Simulation summary

trigonal Hf2Zr2S3Se5 (P3m1), (0001) plane strained biaxially by -1.5% | r²SCAN+D3(BJ) (remark: without LO-TO splitting) | highest zone-center phonon frequency: 337 cm⁻¹
tetragonal SrPdSi3 (I4mm) | DFT-HSE06 (remark: without LO-TO splitting) | highest zone-center phonon frequency: 366 cm⁻¹
GaB4N3P2 (Cm) | DFT-r2SCAN (remark: without LO-TO splitting) | highest zone-center phonon frequency: 1246 cm⁻¹
hexagonal FeGa2Si (P63/mmc) | DFT-PBEsol (remark: without LO-TO splitting) | highest zone-center phonon frequency: 375 cm⁻¹
orpiment (arsenic(III) sulfide) (P21/c) | DFT (LDA) (remark: doubtful: it relaxed to a cell whose proportions differ from the given one's by over 8%; without LO-TO splitting) | highest zone-center phonon frequency: 383 cm⁻¹
FeAl (Pm-3m) | AM05 (remark: without LO-TO splitting) | highest zone-center phonon frequency: 365 cm⁻¹
cubic Sr2AuP (Fm-3m) | BLYP (remark: without LO-TO splitting) | highest zone-center phonon frequency: 143 cm⁻¹
cubic Cu6Zn2N (Fm-3m) | DFT-HSE06 (remark: without LO-TO splitting) | highest zone-center phonon frequency: 500 cm⁻¹
4H-germanium (P63/mmc), (11-20) plane strained biaxially by +3.6% | DFT-PBEsol (remark: without LO-TO splitting) | highest zone-center phonon frequency: 265 cm⁻¹ [observed: unstrained Ge (diamond, Fd-3m): highest zone-centre phonon = 300.7 cm⁻¹ (single crystal, 298 K, Raman scattering)]
ScGaAl2N4 (P2/m) | PET-OMAD-S (machine-learned potential) (remark: without LO-TO splitting) | highest zone-center phonon frequency: 688 cm⁻¹
tetragonal PdNiSi (P42/mmc) | GAM (remark: without LO-TO splitting) | highest zone-center phonon frequency: 410 cm⁻¹
rhombohedral NaGaIn2F6 (R-3m) | DFT-HSE06 (remark: without LO-TO splitting) | highest zone-center phonon frequency: 515 cm⁻¹